Within DFT (r2SCAN), VFe₄AlSi₂ (R3̄m, #166) (T/K = 600) is found to have a phononic part of the thermal conductivity of 24 W/mK, a lattice thermal conductivity without isotope scattering of 25 W/mK, a κ_L at 100 nm grain size of 19 W/mK, a lattice heat diffusivity of 6.6 mm²/s, a ρc_v of 3.70 MJ/(m³ K) and a mode-heat-capacity-weighted average anharmonic linewidth as a percentage of frequency of 0.47.

Within DFT (r2SCAN), Cu₂HgSiS₄ (Pmn2₁, #31) is found to have a position of the strongest infrared absorption band of 480 cm-1, an infrared intensity I_IR of the strongest IR-active phonon of 671 km/mol, a sum of infrared (IR) band intensities of 2416 km/mol and a highest infrared-active longitudinal optical mode frequency of 531 cm-1.

Within HSE06 with spin–orbit coupling, Sr₃GeO (Imma, #74) is found to have an undoped electrical conductivity over relaxation time along the c axis at 300 K of 1.8e-05 ×10¹⁸ per Ω m s, an undoped electrical conductivity over relaxation time along the c axis at 600 K of 0.014 ×10¹⁸ per Ω m s and an undoped electrical conductivity over relaxation time along the c axis at 900 K of 0.17 ×10¹⁸ per Ω m s.

CdZnTe₂ (Cm, #8) was studied in r2SCAN+rVV10 and r2SCAN (remark: signs depend on the cell's orientation), where its d11 equals 0.9 pC/N, its d12 equals -0.2 pC/N, its d13 equals -0.6 pC/N, its d15 equals 0.5 pC/N, its d24 equals -1.5 pC/N and its d26 equals -0.2 pC/N.

Within DFT (r2SCAN), Cd₃BeO₄ (Pmn2₁, #31) (T/K = 300) is found to have a lattice thermal conductivity (κ_l) along [100] of 4.9 W/mK, a κ_L along b of 3.8 W/mK and a lattice thermal conductivity along the c axis of 5.8 W/mK.

Within HSE06 with spin–orbit coupling, electrons in the conduction band of BaYGaS₄ (P2₁/m, #11) is found to have a maximum S²σ/τ at 300 K of 3.3 ×10¹⁰ W/(m K² s), a maximum S²σ/τ at 600 K of 9.0 ×10¹⁰ W/(m K² s) and a maximum S²σ/τ at 900 K of 16 ×10¹⁰ W/(m K² s).

Within r2SCAN with spin–orbit coupling, electrons in the conduction band of AgPb₂Br₅ (C2/c, #15) is found to have a thermoelectric power at 900 K and a carrier density of 1e+18 cm⁻³ of -729 uV/K, a thermoelectric power at 900 K and a carrier density of 1e+19 cm⁻³ of -531 uV/K, a thermoelectric power at 900 K and a carrier density of 1e+20 cm⁻³ of -332 uV/K and a thermoelectric power at 900 K and a carrier density of 1e+21 cm⁻³ of -131 uV/K.

Within DFT (r2SCAN), In₂MoO₆ (P4₂/mnm, #136) (T/K = 300) is found to have a phonon frequency below which 50% of the heat is carried of 73 cm-1 and a phonon frequency below which 90% of the heat is carried of 178 cm-1.

Within DFT (r2SCAN), Mg₂CdZnSe₄ (I4̄2m, #121) is found to have a refractive index n_⊥ for polarisation normal to c of 2.295 and a refractive index n_c (E ∥ c) of 2.259.

Within r2SCAN+rVV10, Sr₂Ca₂BiSbO (I4mm, #107) (T/K = 300) is found to have a lattice thermal conductivity (κ_l) along [100] of 4.2 W/mK, a κ_L along b of 4.2 W/mK and a lattice thermal conductivity along the c axis of 1.8 W/mK.

Within hybrid DFT (HSE06), ludwigite-type Ni₅SnO₄(BO₃)₂ (Pnma, #62) is found to have an optical permittivity ε_opt of 3.88, a refraction index of 1.97, a n_max − n_min of 0.054, a sub-bandgap reflectance of 0.107 and an electronic contribution to the polarizability of 20.5 Å³ per formula unit.

Electrons in the conduction band of beta-AuSe was studied in HSE06 with spin–orbit coupling, where its maximum S²σ/τ at 300 K equals 8.8 ×10¹⁰ W/(m K² s), its maximum S²σ/τ at 600 K equals 21 ×10¹⁰ W/(m K² s) and its maximum S²σ/τ at 900 K equals 35 ×10¹⁰ W/(m K² s).